orthorhombic Zn3(BO3)2 (100) [Pnnm], against: CdTe
functional: HSE06, as a correction to r²SCAN+rVV10
IP (HSE06): 6.29 eV
electron affinity (EA) from the HSE06 hybrid functional: 1.48 eV